Crystal; Space group; Case; Functional; Result; lab value
epsilon-Bi2O3; Pccn; -; HSE06 hybrid DFT; "calculated lowest direct bandgap 3.20 eV; density 8.08 g/cm3; decomposition energy (negative if stable) -47 meV/atom"; "Bi2O3 (α, P21/c): density = 9.2 g/cm³ (directly measured density); Bi2O3 (β, tetragonal, P-421c): band gap = 2.58 eV"
CsSi; P-43n; -; r²SCAN+rVV10; bulk modulus 16 GPa; -
Cs10Mg7Zn3As10; #25; (210) surface; r²SCAN+rVV10; "χ (semilocal DFT) 2.33 eV; ionization potential (semilocal DFT) 3.30 eV"; -
Th3MnSi5; #189; -; r2SCAN meta-GGA; cell volume per atom 20.6 Å^3/atom; -